With r2SCAN on HSE06 geometries, we obtain for N on C's site next to S on C's site in 4H-SiC (P63mc) (4H polytype, charge 0, spin 1/2, on the hexagonal site of C and the quasi-cubic site of C, about Cs symmetry, nucleus: Si with 4 C at 1.88 to 1.90 Å, 2.75 Å from the atom with the most spin) (remark: probably depends on the cell's size; rough, as it's sensitive to the k-mesh; the isotropic part lacks core polarization) an A_iso(²⁹Si) of -24.2 MHz and an A_dip(²⁹Si) (A∥ = A_iso + 2A_dip) of -1.62 MHz.